Calculated properties

CH$_2$C(CH$_2$)CO_ads on ruthenium (0001) was studied in rev-vdW-DF2, where its d$_{min}$(C–Ru), adsorbate C to surface Ru equals 2.04 Å, its d$_{min}$(O–Ru), adsorbate O to surface Ru equals 2.10 Å, its longest C-H bond length in the adsorbate equals 1.10 Å, its longest carbon-carbon bond length in the adsorbate equals 1.48 Å and its internal C-O bond length of the adsorbate equals 1.30 Å.